compound  symmetry  method  mean atomic volume [Å^3/atom]
tetragonal Pd₂VNb  P4/mmm, tetragonal  MACE-MPA-0 (machine-learned potential)  15